{"compound": "InAl₅N₆", "space_group": "Cm", "method": "PBE", "remark": "doubtful: it includes the strain energy of another functional's geometry", "ΔE_f [eV atom⁻¹]": -1.1}
{"compound": "Fe₆Co₄NiPt", "space_group": "C2/m", "method": "r²SCAN", "remark": "doubtful: it includes the strain energy of another functional's geometry", "ΔE_f [eV atom⁻¹]": -0.1}